At the DFT-r2SCAN level, V3Cr2Fe (P4/mmm) shows an EFG Vzz (Cr) of 1.12 ×10²¹ V/m², a quadrupole asymmetry parameter for chromium of 0.00, a magnitude of CQ(Cr) of 4.08 MHz, a highest zero-field quadrupole resonance frequency of the Cr nuclei of 2.04 MHz, an EFG Vzz (Fe) of -2.77 ×10²¹ V/m² and a quadrupole asymmetry parameter for iron of 0.00.
At the DFT-r2SCAN level, YPt2Ge2 (P4/nmm) shows a V/N of 18 Å3/atom.
According to r2SCAN shifted to the HSE06 gap, CaAsO3 (P1) has a n∞ of 1.84, an electronic contribution to the dielectric constant of 3.38, an optical constant n at 589 nm of 1.88, a birefringence in the long-wavelength limit of 0.131, a birefringence at a wavelength of 589 nm of 0.153 and an Abbe no. of 28.
At the r2SCAN + spin-orbit coupling level, Li2ThSnCl8 (P-1) shows a r2SCAN Eg w/ SOC of 3.45 eV.
According to DFT-r2SCAN, sodium lutetium sulfide (NaLuS2) (R-3m) has a K0 of 52 GPa.
According to DFT-r2SCAN, ordered SrSn0.25Si0.75 (Pmm2) has a C11 of 88.1 GPa, a C12 of 24.2 GPa, a C13 of 21.6 GPa, a C22 of 84.7 GPa, a C23 of 25.9 GPa and a C33 of 75.4 GPa.
At the DFT-r2SCAN level, ZrMnSb2 (C2/m) shows a Fermi-level density of states g(EF) in the presence of SOC of 0.39 per eV per atom.
According to DFT-HSE06, Hg2SiTe4 (I-4) has a calculated smallest direct band-gap energy Eg,dir of 1.26 eV, a calculated E_gap with SO coupling of 0.98 eV and a calculated minimum vertical band gap in the presence of SOC of 0.98 eV.
At the r2SCAN+rVV10 level, C22H32S4 (P-1) shows a ratio of bulk to shear moduli (K/G) of 2.47, a longitudinal wave speed cL of 3.74 km s⁻¹, a shear wave velocity of 1.92 km s⁻¹, a mean acoustic wave velocity of 2.15 km s⁻¹, a characteristic Debye temperature Θ of 311 K and a theoretical minimum κL of 0.99 W/(m·K).
At the DFT-r2SCAN level, BaB2Se4 (I4/m) shows an electron effective mass in the ab plane of 1.3 mₑ and a me* along c of 0.98 mₑ.
At the DFT-r2SCAN level, Ta2FeNi (Amm2) shows a volume-specific absorption cross-section σ_abs/V of a small sphere in H₂O (400–700 nm) of 9.5 μm²/μm³ and a volume-specific absorption cross-section σ_abs/V of a small sphere in H₂O (700–1350 nm) of 3.6 μm²/μm³.
At the DFT-r2SCAN level, Ca3PbH2 (Cmcm) shows an average net Bader charge per Ca atom of 1.38 e, an average net Bader charge per Pb atom of -2.52 e and an average net Bader charge per H atom of -0.80 e.
At the r2SCAN+rVV10 level, Ba2SrGeO (P4/mmm) shows a dNN(Sr–O) of 2.55 angstrom, a dNN(Ba–O) of 2.66 angstrom and a dNN(Ba–Ge) of 3.69 angstrom.
According to r2SCAN+rVV10, ordered ScOBr0.5Cl0.5 (Pmm2) has a mdh* of 3.9 mₑ, a 300 K effective density of valence-band states NV of 1.9e+20 cm⁻³ and an energy separation between the two highest valence bands of 0.70 eV.
At the DFT-r2SCAN level, Li10Zn3Ge4O16 (P1) shows an electron occupation of the 3d subshell per zinc atom of 9.9, a Zn 3d-band center vs. VBM (occupied states) of -3.86 eV, an electron occupation of the 4s subshell per germanium atom of 0.5, a Ge 4s-band center vs. VBM (occupied states) of -6.48 eV, an electron occupation of the 4p subshell per germanium atom of 1.0 and a Ge 4p-band center vs. VBM (occupied states) of -3.52 eV.
At the DFT-r2SCAN level, SrAgAuZn2 (Imm2) shows an average net Bader charge per Sr atom of 1.43 e, an average net Bader charge per Ag atom of -0.34 e, an average net Bader charge per Au atom of -1.04 e and an average net Bader charge per Zn atom of -0.02 e.